At the HSE03 level, a nanosheet of ZrGeSSe3 (Cmc2_1, #36) (number of layers: 2) shows an EA of 3.98 eV. According to r2SCAN meta-GGA, the (100) surface of ScTaGa (P4/nmm) (9.7 Å film) has an electron work function of 3.64 eV. According to rev-vdW-DF2, a nanosheet of BiSbSeTe2 (R-3m, #166) (1-layer slab) has a CBM effective mass of 0.09 mₑ. At the r²SCAN+SOC level, aluminum-site tin (Sn_Al) in Au8Ag3Al2 (Cmmm, #65) (1-in-4 replacement) (remark: doubtful: it includes the strain energy of another functional's geometry) shows a ΔE_sub of 1.25 eV.